First-principles data

| Crystal | Case | Theory | Result |
|---|---|---|---|
| the intermediate in the aqueous cleavage of the Si-O bond of SiH(OSiH3)2-OSiH3 (a cluster model of hydrogen silsesquioxane) by H3PO4 | 3 further explicit waters, etchant at 1 mol/L, associative path; at this point: adduct | B3LYP-D4/C-PCM | Si-O bond distance (bond to the leaving group) 1.680 angstrom |
| first transition state in the aqueous cleavage of the Si-O bond of Si(OH)2F-OSi(OH)3 (a cluster model of SiO2) by HF with H3PO4 | 3 further explicit waters, etchant at 1 mol/L, its parts already together, associative path; at this point: Si-F forms and H transfer | B3LYP-D4/C-PCM | Si-O bond distance (bond to the leaving group) 1.623 angstrom; imaginary-mode frequency ν_i (magnitude) 226 cm-1; r(Si–F, forming) 2.223 angstrom; angle of the bond being formed to the leaving-group bond 84 ° |
| the second intermediate in the aqueous cleavage of the Si-O bond of SiF3-OSi(OH)3 (a cluster model of SiO2) by HCl | 3 further explicit waters, etchant at 1 mol/L, its parts already together, associative path; at this point: adduct | B3LYP-D4/C-PCM | Si-O bond distance (bond to the leaving group) 1.904 angstrom; Si–Cl bond distance (new bond) 2.252 angstrom; angle between the newly formed bond and the leaving-group bond 89 ° |
| transition state in the aqueous cleavage of the Si-O bond of Si(OSiH3)(CH3)2-OSiH3 (a cluster model of a low-k organosilicate) by F⁻ | 3 further explicit waters, etchant at 1 mol/L, direct path with no adduct; at this point: Si-F forms and Si-O breaks | B3LYP-D4/C-PCM | Si-O bond distance (bond to the leaving group) 2.807 angstrom; imaginary-mode frequency ν_i (magnitude) 84 cm-1; r(Si–F, forming) 1.693 angstrom; angle of the bond being formed to the leaving-group bond 176 ° |
| the first transition state in the aqueous cleavage of the Si-O bond of Si(OH)3-OSiH3 (a cluster model of SiO2) by HF | 1 further explicit water, etchant at 1 mol/L, associative path; at this point: Si-F forms and 2 H transfers | B3LYP-D4/C-PCM | Si-O bond distance (bond to the leaving group) 1.681 angstrom; imaginary-mode frequency ν_i (magnitude) 187 cm-1; r(Si–F, forming) 2.031 angstrom; angle of the bond being formed to the leaving-group bond 179 ° |
| second activated complex formed when an aqueous OH⁻ ion cleaves the silicon–oxygen bond of the SiO₂ model compound Si(OSiH₃)(OH)₂-OSiH₃ | 3 further explicit waters, etchant at 1 mol/L, associative path; at this point: Si-O breaks | B3LYP-D4/C-PCM | Si-O bond distance (bond to the leaving group) 2.317 angstrom; imaginary-mode frequency ν_i (magnitude) 177 cm-1 |
| intermediate in the aqueous cleavage of the Si-O bond of Si(CH3)3-OSiH3 (a cluster model of a low-k organosilicate) by HF2⁻ | 3 further explicit waters, etchant at 1 mol/L, associative path; at this point: adduct | B3LYP-D4/C-PCM | Si-O bond distance (bond to the leaving group) 1.898 angstrom; Si–F bond distance (new bond) 1.947 angstrom; angle between the newly formed bond and the leaving-group bond 178 ° |
| third intermediate in the aqueous cleavage of the Si-O bond of Si(NH2)2(OH)-OSiH3 (a cluster model of silicon oxynitride) by acid hydrolysis with H3O⁺ | 3 further explicit waters, etchant at 1 mol/L, associative path; at this point: adduct | B3LYP-D4/C-PCM | Si-O bond distance (bond to the leaving group) 1.644 angstrom |